Computed values

compound & symmetry & theory & spectral reflectance R(λ) at 450 nm [%] & spectral reflectance R(λ) at 550 nm [%] & spectral reflectance R(λ) at 633 nm [%] & spectral reflectance R(λ) at 650 nm [%] \\
\hline
Mg₄CuAu₂ & R3̄m & DFT (r2SCAN) & 71 & 66 & 73 & 75 \\
ScMgAg & P-62m & DFT (r2SCAN) & 52 & 61 & 65 & 65 \\